First-principles data

Crystal & Space group & System & Theory & Remark & Result \\
\hline
hexagonal Ru (ruthenium) & P6$_{3}$/mmc & free-standing 1.35 nm thick (11-20) film, 10 monolayers, 300 K, transport along [1-100] & DFT-r2SCAN & not checked against measurements; magnetic here, unlike the bulk, perhaps spuriously; functionals differ widely on its moments & ballistic conductance per width (Fermi level shifted by -0.2 eV) 11.3 G₀/nm; ballistic conductance per width (Fermi level shifted by -0.1 eV) 12.3 G₀/nm; ballistic conductance per width (Fermi level shifted by +0.1 eV) 14.7 G₀/nm; ballistic conductance per width (Fermi level shifted by +0.2 eV) 15.2 G₀/nm \\
cubic Rh (rhodium) & Fm-3m & free-standing 1.76 nm thick (111) film, thickness: 8 atomic layers, top-side adsorbate: ordered F at 8 atoms/nm², temperature: 300 K, transport direction: [1-21] & DFT-r2SCAN & not checked against measurements & ballistic conductance per width 36.9 G₀/nm; ballistic conductance per cross-sectional area 1.63 ×10¹⁵ S/m²; ratio to the bulk's ballistic conductance per area 0.706; ratio to the bulk's conductivity (at the same constant relaxation time) 0.511 \\
cubic Nb (niobium) & Im-3m & free-standing 1.16 nm thick (100) film, 7 monolayers, 300 K, transport along [011] & PBEsol + non-self-consistent spin-orbit coupling on rescaled r2SCAN geometries & not checked against measurements & ballistic conductance per width (Fermi level shifted by -0.2 eV) 17.8 G₀/nm; ballistic conductance per width (Fermi level shifted by -0.1 eV) 18.5 G₀/nm; ballistic conductance per width (Fermi level shifted by +0.1 eV) 14.1 G₀/nm; ballistic conductance per width (Fermi level shifted by +0.2 eV) 13.6 G₀/nm \\
hexagonal VSi$_{2}$ (vanadium disilicide) & P6$_{2}$22 & free-standing 0.63 nm thick (0001) film, 3 monolayers, 300 K, transport along [11-20] & DFT-r2SCAN & not checked against measurements; magnetic here, unlike the bulk, perhaps spuriously & ballistic conductance per width 1.94 G₀/nm; ballistic conductance per cross-sectional area 0.237 ×10¹⁵ S/m²; ratio to the bulk's ballistic conductance per area 0.582; ratio to the bulk's conductivity (at the same constant relaxation time) 0.918; share of the ballistic conductance in the majority spin channel 35 % \\